Compound & Symmetry & Functional & Energy of mixing ΔE_mix (reference states: ZrIrAs and HfIrAs, both in space group F-43m) [meV atom⁻¹] \\
\hline
HfZrIr2As2 & P-4m2 & r2SCAN+D3(BJ) & -0.461 \\